With DFT-r2SCAN, we obtain for Cl substituting for S (6-fold site) in La3NOS2 [C2/m] (1 in 8) (remark: doubtful: a label or description may not fit the structure that was computed) an average bond length at the dopant site (6 nearest neighbors) of 3.183 Å.
Calculations on Ta substituting for Bi in rhombohedral Bi [R-3m] (1 in 32) with DFT-r2SCAN yield an average bond length at the dopant site (6 nearest neighbors) of 2.983 Å and a relative change in volume per atom of -3.563 %.